Calculated properties

ZrCuSiAs-type LaMnAsO / r²SCAN / net spin moment: 0.00 Bohr magnetons per atom
HfZrCo2Zn (space group Imm2, orthorhombic) / r²SCAN / elastic stiffness constant C11: 207 GPa / elastic stiffness constant C12: 112 GPa / elastic stiffness constant C13: 123 GPa / elastic stiffness constant C22: 254 GPa / elastic stiffness constant C23: 82.6 GPa / elastic stiffness constant C33: 236 GPa
Tl3Ca2CeSe6 (space group C2/m, monoclinic) / r2SCAN+rVV10 / volume-normalised absorption cross-section of a small spherical particle in water over 400–700 nm: 9.6 μm²/μm³ / volume-normalised absorption cross-section of a small spherical particle in water over 700–1350 nm: 6.4 μm²/μm³
Mg3Au2Zn2 (space group Cmmm, orthorhombic) / r²SCAN / incompressibility: 81 GPa
CuIrTe4 (space group C2/m) / r2SCAN+rVV10 / optical reflectivity R at 450 nm: 54 % / optical reflectivity R at 550 nm: 56 % / optical reflectivity R at 633 nm: 59 % / optical reflectivity R at 650 nm: 59 %
La2PdPtSb2 (space group P3m1, trigonal) / r2SCAN+rVV10 / real part of the dielectric function at 633 nm: 1.4 / dielectric loss factor ε″ at 633 nm wavelength: 20
MgOs3B4 (space group Cmcm) / r²SCAN / real part of the dielectric function at 633 nm: 12 / dielectric loss factor ε″ at 633 nm wavelength: 12
RhSi4As4 (space group P1, triclinic) / r²SCAN / EFG Vzz (Rh): -1.93 ×10²¹ V/m² / quadrupole asymmetry parameter for rhodium: 0.95
Ba2CdAsP (space group Cmc21, orthorhombic) / r2SCAN+rVV10 / E(VB) − E(VB−1): 0.17 eV
CsCuCl2F (space group I4/mmm, tetragonal) / r2SCAN+U+rVV10 / average partial charge on cesium by Bader partitioning: 0.88 e / average partial charge on copper by Bader partitioning: 1.13 e / average partial charge on chlorine by Bader partitioning: -0.63 e / average partial charge on fluorine by Bader partitioning: -0.75 e
AgTeO2(NO3) (space group Pbcn, orthorhombic) / r²SCAN / pressure coefficient of the band gap dE_g/dP: -0.5 meV/GPa / calculated slope of Eg versus the natural logarithm of volume: 0.02 eV / calculated V(∂Eg^dir/∂V): -0.22 eV / incompressibility K: 48.1 GPa
Pd5TlSb (space group P4/mmm, tetragonal) / r²SCAN / ρλ along the worst axis: 37.7 ×10⁻¹⁶ Ω m²
Ca2MgSb2 (space group P21/c, monoclinic) / r2SCAN+rVV10 / nearest-neighbour bond length d(Mg–Sb): 2.76 angstrom / nearest-neighbour bond length d(Ca–Sb): 3.14 angstrom
CaGaNbO5 (space group C2/c) / r²SCAN / mass density: 4.53 g/cm^3
AgTe3 (space group Im-3m, cubic) / r2SCAN+rVV10 / average Bader volume of Ag: 21.4 Å3 / average Bader volume of Te: 30.2 Å3
TiVW (space group Imma, orthorhombic) / r²SCAN / volume per atom: 15.9 Å^3/atom
BaCuF5 (space group C2/m) / r²SCAN / average partial charge on barium by Bader partitioning: 1.75 e / average partial charge on copper by Bader partitioning: 1.73 e / average partial charge on fluorine by Bader partitioning: -0.70 e
MnFeTe4 (space group C2/m, monoclinic) / r2SCAN+rVV10 / nearest-neighbour bond length d(Fe–Te): 2.65 angstrom / nearest-neighbour bond length d(Mn–Te): 2.70 angstrom
Ni3Sn2Se2 (space group R-3m, rhombohedral) / r²SCAN / CIELAB lightness: 75 / redness (a*): 1 / CIELAB yellow-blue coordinate b*: 3 / metric chroma C*ab: 3
Y3PtAl5 (space group P-62m, hexagonal) / r²SCAN / CIELAB lightness: 79 / redness (a*): -2 / CIELAB yellow-blue coordinate b*: 4 / metric chroma C*ab: 4
La2CoRu2 (space group Immm) / r²SCAN / EFG Vzz (La): 5.87 ×10²¹ V/m² / quadrupole asymmetry parameter for lanthanum: 0.60 / abs(CQ) for La: 29.2 MHz / maximum lanthanum nuclear quadrupole resonance (NQR) frequency: 6.03 MHz / EFG Vzz (Co): 4.24 ×10²¹ V/m² / quadrupole asymmetry parameter for cobalt: 0.05
CsZnPuTe3 (space group Cmcm, orthorhombic) / r2SCAN+rVV10 / effective density of states at the valence band edge at 300 K: 8.4e+18 per cm³ / energy separation to the next valence band of the same spin: 0.15 eV / absolute VBM↑–VBM↓ separation: 0.66 eV
Ni2Ge(BO3)2 (space group R-3, rhombohedral) / HSE06 / magnitude of the largest Ni magnetic moment within atomic spheres: 1.71 μB
Ba2Zn3InGe4 (space group P-4m2, tetragonal) / r²SCAN / average Bader volume of Ba: 26.1 Å3 / average Bader volume of Zn: 17.3 Å3 / average Bader volume of In: 22.6 Å3 / average Bader volume of Ge: 25.3 Å3
YPdAuZn (space group R3m, rhombohedral) / r²SCAN / volume per atom: 19.3 Å^3/atom
BaCo(PO4)F (space group P212121, orthorhombic) / r2SCAN+U shifted to the HSE06 gap / refractive index along the a axis at 589 nm: 1.72 / n (E ∥ b, λ = 589 nm): 1.71 / refractive index at 589 nm for light polarized along c: 1.72
C12H24Cl2CuN4O18Sr2 (space group P-1, triclinic) / r2SCAN+rVV10 / E_f: -0.96 eV atom⁻¹
Zr4InC2S (space group P-6m2, hexagonal) / r²SCAN / incompressibility: 144 GPa
MnFe3Sb2(PO4)6 (space group P1) / r2SCAN+U / incompressibility: 52 GPa
Al5P3Se3 (space group Pmm2) / r²SCAN / E(VB) − E(VB−1): 0.96 eV
Ba2AuF6 (space group Cmce, orthorhombic) / r²SCAN / electron density-of-states effective mass: 3.3 m_e / Nc at 300 K: 1.5e+20 per cm³ / energy offset of the next same-spin conduction band: 0.00 eV / energy of the opposite-spin conduction band minimum above the CBM: 1.68 eV / hole mass: 6.5 m_e / hole DOS mass mdh: 9.6 m_e
TaVMn2Ir2Al2 (space group P-4m2) / r²SCAN / average partial charge on tantalum by Bader partitioning: 1.33 e / average partial charge on vanadium by Bader partitioning: 1.17 e / average partial charge on manganese by Bader partitioning: -0.38 e / average partial charge on iridium by Bader partitioning: -2.91 e / average partial charge on aluminum by Bader partitioning: 2.04 e